Simulation summary

Within PBE, ordered Hf₀.₅Zr₀.₅SiO₄ (space group I4̄m2) (remark: doubtful: it includes the strain energy of another functional's geometry) is found to have an excess enthalpy over a mechanical mixture of I41/amd HfSiO₄ and I41/amd ZrSiO₄ of 0.293 meV per atom.